- Ge [Ia-3]: PBE DOS within ~0.2 eV of EF 0.190 states/eV per atom
- Au2Cu5 [C2/m]: PBEsol DOS within ~0.2 eV of EF 0.288 states/eV per atom
- Ti2CN [P4/mmm], (110) surface, 4.3 Å film: PW91 DOS within ~0.2 eV of EF 0.388 states/eV per atom
- CoFeNi2 [Pmmm], (1 1 0)-oriented surface, 6.0 Å thick film: PW91 DOS within ~0.2 eV of EF 0.947 states/eV per atom, DOS spin polarization near EF -72.70 %, maximum local spin moment 2.933 Bohr magnetons
- beta-Ag2Te [P21/c], (0 0 1)-oriented surface, 3.9 Å thick film: PBE DOS within ~0.2 eV of EF 0.098 states/eV per atom
- rock-salt CTi: SCAN DOS within ~0.2 eV of EF 0.127 states/eV per atom
- L10 NiPt [P4/mmm], (1 1 0)-oriented surface, 3.8 Å thick film: LDA (VWN) DOS within ~0.2 eV of EF 1.784 states/eV per atom, DOS spin polarization near EF -50.28 %, maximum local spin moment 0.799 Bohr magnetons
- NTi, (0 0 1)-oriented surface, 16.8 Å thick film: r2SCAN DOS within ~0.2 eV of EF 0.401 states/eV per atom